{"compound": "S grain-boundary diffusion in fcc Ir along the Σ5 (210)[001] symmetric tilt boundary", "method": "DFT (PBEsol)", "remark": "the same calculation in r2SCAN missed its lab check", "energy of the substitutional S above the most stable state of S there [eV]": 0.00, "energy of the pair of substitutional S and a vacancy on Ir sites above the most stable state of S there [eV]": 0.81, "energy of the S interstitial or interstitialcy above the most stable state of S there [eV]": 0.45}